Computed values

K$_2$LaNbO$_5$ (P4/nmm)
functional: r2SCAN meta-GGA
net magnetization: 0.00 μB per atom

Ruddlesden–Popper K$_2$SrTa$_2$O$_7$, ISPIN = 1
functional: r2SCAN meta-GGA
calculated E$_g$^dir: 3.06 eV